Computed values

We ran B3LYP-D4/C-PCM with no outer waters on [Co(HO2)3(H2O)3]- in aqueous media (octahedral, quartet, ligand bound by 3 O, protonated at O ×3; ligand, in any protonation state: peroxide) and found that its shortest Co–O_lig distance is 1.986 Å, its longest bond length from Co to the ligand's O is 2.099 Å, its distance from Co to the nearest coordinated water oxygen is 2.251 Å and its longest Co–OH2 bond length is 2.269 Å.